bare Ru(0001) vs. a-SiO₂ (4.1 OH/nm²), initial uptake of pentakis(dimethylamido)tantalum after the inhibitor bis(dimethylamino)dimethylsilane (100 Pa; a layer with a one-molecule gap in each cell wherever it stays), precursor at 10 Pa | transition-state theory on optB88-vdW//r2SCAN+rVV10 (no better than guessing on published processes) (remark: r2SCAN+rVV10 missed its lab check on sticking probabilities; first steps on ideal surfaces, not a film's selectivity; one patch of a glass that a learned potential made; the slab has a lower form; this approach missed its lab check on selectivity; uptake on Ru(0001) may be too high; uptake on SiO2 may be too high) | base-10 logarithm of the uptake rate on Ru(0001) relative to SiO₂ at 150 °C: -0.1 | base-10 logarithm of the uptake rate on Ru(0001) relative to SiO₂ at 250 °C: -1.4 | base-10 logarithm of the uptake rate on Ru(0001) relative to SiO₂ at 350 °C: -2.6